{"formula": "reaction SiF(SiH3)3 + HOCl → HCl + SiF(SiH3)2(OSiH3) in aqueous solution", "case": "undissociated molecules at 1 mol/L in pure water, no explicit solvent", "xc": "ωB97M-V/SMD//B3LYP-D4", "remark": "checked against only a few measurements", "Gibbs free energy of reaction at 25 °C [kJ/mol]": -433.0, "electronic energy of reaction [kJ/mol]": -438.5}
{"formula": "clean iridium (111) surface", "case": "ordered monolayer of the alkyne C10H18 (R-C≡CH → RCC* + ½ H2, R = octyl), 4.49 molecules per nm², 2 per cell", "xc": "rev-vdW-DF2", "remark": "this kind of calculation missed its lab check", "monolayer thickness (top atom of the uncoated surface to top atom of the molecules, excluding H) [Å]": 10.1}
{"formula": "free-standing wz-AlN(0001) (bulk space group P6_3mc, thickness of 6 cation layers)", "case": "2×2 cell, with 3 × (F⁻ added on the positive face and H⁺ added on the negative face) per 33 Å² cell", "xc": "LDA on r2SCAN+rVV10 geometries", "remark": "not checked against measurements; the bare film is only metastable", "E(products) − E(reactants) per pair of charges put on the faces when the bare slab takes up HF [eV]": -5.265}
{"formula": "amorphous Ga-Zn-O with Ga:Zn = 1:5", "case": "O atom (bonded to 4 Zn; 3.96 Å from the defect) at an O vacancy (charge 0; the missing O was bonded to 1 Ga and 3 Zn; nearest metals Ga at 1.5 Å, Zn at 1.6 Å, Zn at 2.7 Å, Zn at 2.8 Å and Zn at 3.1 Å)", "xc": "LAK on r2SCAN geometries", "remark": "such values missed their lab check; a learned potential made the glass", "¹⁷O QCC (C_Q) [MHz]": 2.37}
{"formula": "rearranged form of amorphous HfO2 with F, then modified (added HF: 1.7 per nm²)", "case": "recoil ejection of HfF from the surface, kick along the outward normal to the group HfF as a whole, which has 4 Hf-F and 1 Hf-O bonds to the surface and whose Hf lies 1.84 Å below the highest atom, 1.19 nm² cell at 0 K", "xc": "RPBE on r2SCAN geometries", "remark": "not checked against measurements; a learned potential made the glass", "frozen-fragment dissociation energy for loss of neutral HfF [eV]": 17.70}
{"formula": "rutile TiO2", "case": "defect pair of a hydrogen interstitial and an aluminum dopant on a titanium site, charge 0", "xc": "r²SCAN", "Q_Ti (Bader, single atom at r = 3.7 Å from the defect centre) [e]": 2.35, "Q_O (Bader, single atom at r = 4.3 Å from the defect centre) [e]": -1.15}
{"formula": "Al3Sc", "sg": "Pm-3m, #221", "case": "defect pair of a vacant aluminum site and an oxygen interstitial, in a hole beside the vacant site", "xc": "GGA-PBEsol", "remark": "not checked against measurements", "defect formation energy relative to the lowest-energy O site at the Al-rich limit where a native defect becomes spontaneous [eV]": 1.44, "defect formation energy relative to the lowest-energy O site at the Sc-rich limit where a native defect becomes spontaneous [eV]": 0.40, "ΔE_f relative to the most stable O site (midpoint chemical potentials) [eV]": 0.83}
{"formula": "InGaZnO4", "sg": "P2/m, #10", "case": "vanadium dopant on a gallium site, Ga and Zn ordered in rows, charge 0, spin 1, about Cs symmetry, nucleus: Zn with 4 O at 1.98 to 2.00 Å, 3.18 Å from the atom with the most spin, mean of 2 alike", "xc": "r2SCAN on HSE06 geometries", "⁶⁷Zn quadrupolar coupling constant C_Q [MHz]": -5.67, "Voronoi atomic spin population ρ [electrons]": 0.004}
{"formula": "N vacancy with added H and F near the interface of Al2O3 on GaN(0001)", "case": "1.5 Å into the GaN from interface 1, the Ga face, (0001), of GaN against Al2O3", "xc": "HSE06", "remark": "one site in one model; shallow levels aren't counted; its depth differs with its charge", "energetically favoured charge state with E_F at the top of the GaN valence band [e]": 3, "stable charge state for the Fermi level at the GaN conduction band minimum [e]": -1}
{"formula": "amorphous Ga-Zn-O with Ga:Zn = 5:1", "case": "O atom (bonded to 3 Ga; 2.76 Å from the defect) at interstitial H (charge -1; as H on metal; nearest metals Zn at 1.6 Å, Ga at 1.8 Å, Ga at 2.7 Å, Ga at 2.8 Å and Ga at 2.8 Å)", "xc": "r²SCAN", "remark": "not checked against measurements; a learned potential made the glass; usually not the lowest form at this charge; without the cell's charged background, about 0.2 eV higher per unit of positive charge; with the core hole its sign may differ", "O 1s binding energy shift in the initial-state approximation, relative to the O mean in the pristine film [eV]": 0.65, "initial-state chemical shift of the O 1s XPS binding energy from the same atom's defect-free value [eV]": -0.19}
{"formula": "interstitial H in amorphous Sn-Zn oxide (Sn:Zn = 1:1)", "case": "charge -1, as a hydroxyl whose O is bonded to Sn at 2.06 Å, Zn at 2.19 Å, with the next O 2.02 Å from H", "xc": "r²SCAN", "remark": "a learned potential made the glass; this method's wavenumbers just missed their lab check", "harmonic ν(O-H) [cm-1]": 3713}
{"formula": "low-cristobalite SiO2(101) (single-silanol coverage: 4.9 nm⁻²)", "case": "band of the torsion of OH bonded to Si (one mode per cell) at the reacting site before the step Hf-O-H* + SiCl4 → Hf-O-SiCl3* + HCl (earlier: HfCl4 binds at O-H and loses Cl as HCl, then H2O replaces the grafted group's Cl with OH, releasing HCl (three times)), 1.6 nm² cell", "xc": "GGA-PBEsol", "remark": "such values missed their lab check in r2SCAN+rVV10", "ν̃_harm [cm-1]": 870}
{"formula": "SiHI2 adsorbed on Si-terminated CoSi2(111) precovered with 2.7 Me-amd per nm²", "case": "1.49 nm² cell, Me-amd: N,N'-dimethylacetamidinate", "xc": "rev-vdW-DF2", "remark": "this method missed its lab check on clean surfaces; the layer rearranges into a higher form than its reference, and a lower one may exist; an adsorbed state may be short-lived; the layer has a lower arrangement that the search missed; the clean surface's cell may differ in width", "change in adsorption energy relative to the clean surface (positive = weaker binding) [eV]": 0.23}
{"formula": "one lead atom on free-standing monolayer 1H-MoSe2 with one molybdenum vacancy", "xc": "HSE06+rVV10 on r2SCAN+rVV10 geometries", "remark": "not checked against measurements; leaving the opening costs more", "penetration barrier through the sheet from the most stable site [eV]": 1.60}
{"formula": "amorphous In-Ga-Zn-O (In:Ga:Zn = 3:1:1)", "case": "Ga atom (bonded to 5 O; 3.36 Å from the defect) at an O vacancy holding two H (charge 0; as two H on metals; the missing O was bonded to 2 In and 1 Ga; nearest metals In at 1.8 Å, Ga at 2.0 Å, In at 2.9 Å, Zn at 3.1 Å and In at 3.3 Å)", "xc": "HSE06 on r2SCAN geometries", "remark": "such values missed their lab check; a learned potential made the glass; includes a lasting rearrangement of the glass", "⁷¹Ga QCC (C_Q) [MHz]": -18.1}
{"formula": "gaseous SnBr4", "case": "name: tin tetrabromide", "xc": "binary-encounter-Bethe (BEB) theory on G0W0 levels//ωB97X-D3(BJ)", "remark": "this method missed its lab check", "peak electron-impact total ionization cross section (TICS) [Å²]": 20.1}
{"formula": "rutile SnO2", "case": "calcium dopant on a tin site, charge 0, spin 1, about C2v symmetry, nucleus: O with 2 Sn at 2.13 to 2.14 Å and 1 Ca at 2.38 Å, with the most spin, mean of 2 alike", "xc": "r2SCAN on HSE06 geometries", "quadrupolar coupling constant χ of oxygen-17 [MHz]": -11.8, "Voronoi atomic spin population ρ [electrons]": 0.783}
{"formula": "Ga2O3 with an amorphous structure", "case": "O atom (neighbours Ga at 1.86 Å (which has 4 O), Ga at 1.87 Å (4 O), Ga at 1.92 Å (4 O); 2.07 Å from the defect) at an O vacancy (charge +2; the missing O was bonded to 3 Ga; nearest metals Ga at 2.1 Å, Ga at 2.2 Å, Ga at 3.0 Å, Ga at 3.1 Å and Ga at 3.3 Å)", "xc": "HSE06 ΔSCF on r2SCAN geometries", "remark": "not checked against measurements; a learned potential made the glass; without the cell's charged background, about 0.2 eV higher per unit of positive charge", "E_B(O 1s) − ⟨E_B(O 1s, defect-free film)⟩ [eV]": 1.18}
{"formula": "diamond cubic Si", "sg": "Fd-3m, #227", "case": "substitutional chromium, neutral, 2 unpaired electrons", "xc": "PBEsol (partly with r2SCAN force constants) + T-matrix", "remark": "not checked against measurements; leaves out scattering by the defect's spin or reorientation; from a small supercell, whose images affect the defect strongly", "lowest resonant phonon-scattering frequency, sharp or broad, from the scattering phase shifts [THz]": 2.6}
{"formula": "•N≡Al2Ga center near the SiO2 interface with polar Al0.25Ga0.75N surfaces", "case": "0.8 Å into the Al0.25Ga0.75N from interface 2, the N face, (000-1), of Al0.25Ga0.75N against SiO2, total charge 0, reaction: N-H → bare N + H on a nearby anion", "xc": "r²SCAN", "remark": "one path at one site in one model; the end is hardly a minimum; not checked against measurements", "reverse barrier [eV]": 0.01, "reaction energy [eV]": 1.10}
{"formula": "interstitially incorporated Al in amorphous Ta40W35Si25", "case": "relaxed from the largest voids, mean over sites", "xc": "r²SCAN", "remark": "not checked against measurements; a learned potential made the glass; an estimate, as the glass settled further at some sites; the glass settled further at some sites", "E_sol (ref. bulk Al) [eV]": 0.60}
{"formula": "NbC", "sg": "Fm-3m, #225", "case": "scandium diffusing by the vacancy mechanism, on Nb's site, paired with a vacancy of Nb", "xc": "optB86b-vdW on r2SCAN geometries", "remark": "the same calculation in r2SCAN missed its lab check", "diffusion activation energy at constant vacancy concentration [eV]": 5.30}
{"formula": "the reaction Si(CH3)2(CHCH2)* → Si(CH3)(CHCH2)* + CH3* on Al/Cu-terminated θ-CuAl2(101)", "xc": "rev-vdW-DF2", "remark": "this method missed its lab check", "reaction barrier measured from the adsorbed reactant [eV]": 0.92}
{"formula": "amorphous In-Ga-O with In:Ga = 2:1", "case": "In atom (bonded to 5 O; to 6 O without the defect; 2.24 Å from the defect) at an O vacancy (charge 0; the missing O was bonded to 3 In; nearest metals In at 1.7 Å, In at 2.0 Å, In at 2.2 Å, In at 3.2 Å and In at 3.3 Å)", "xc": "r²SCAN", "remark": "not checked against measurements; a learned potential made the glass; with the core hole its sign may differ", "In 1s binding energy shift in the initial-state approximation, relative to the In mean in the pristine film [eV]": 0.61, "initial-state chemical shift of the In 1s XPS binding energy from the same atom's defect-free value [eV]": 0.48}